DFT results

crystal & system & theory & remark & result \\
\hline
t-Hf0.5Zr0.5O2:Fe (P42/nmc) with 12.5% Fe on the cation sublattice and 3.12% charge-compensating V_O on the O sublattice & zero stress, one Hf14Zr14Fe4O62 special quasirandom structure (SQS) & r²SCAN+rVV10 & the tetragonal cell is distorted, and is tetragonal only on average & effective coordination number of iron 4.3; d_mean(Fe), bond length 1.939 Å; effective coordination number of hafnium 6.6; d_mean(Hf), bond length 2.126 Å; effective coordination number of zirconium 6.8; d_mean(Zr), bond length 2.153 Å \\
antipolar orthorhombic (Pbca) ZrO2 with Fe on 12.5% of the cation sites and compensating vacancies on 3.12% of the O sites & stress-free, one quasi-random Zr28Fe4O62 cell & r²SCAN+rVV10 & - & effective coordination number of iron 5.8; d_mean(Fe), bond length 2.051 Å; effective coordination number of zirconium 6.6; d_mean(Zr), bond length 2.138 Å; effective coordination number of oxygen 3.4; d_mean(O), bond length 2.126 Å \\